DFT results

Within RPBE//rev-vdW-DF2, the reaction CCHOH* + O* → CCHO* + OH* on Ru(0001) (remark: the top lies below the separated reactants or products) is found to have an activation energy relative to the separately adsorbed reactants of 0.41 eV.

Within RPBE//rev-vdW-DF2, the reaction Mo(Cp)* + O* → Mo* + cyclo[CH(O)CHCHCHCH]* on Mo(111) (remark: a lower path, on which other bonds change too, may exist; only an estimate, as no saddle converged) is found to have an activation energy relative to the separately adsorbed reactants of 3.56 eV.

Within r²SCAN+rVV10//rev-vdW-DF2, the reaction of adsorbed RhCl(PF3)2 with adsorbed Al(CH3)2 to form adsorbed Al(CH3)2Cl and Rh(PF3)2 on Rh(211) (remark: the same calculation in rev-vdW-DF2 missed its lab check; a bond is so stretched that an adsorbate may be little more than its pieces; the barrier may be far too high, as the path may not begin at the reactant's lowest pose; only an estimate, as no saddle converged; the slab's lower magnetic state isn't used) is found to have an activation energy relative to the separately adsorbed reactants of 1.03 eV.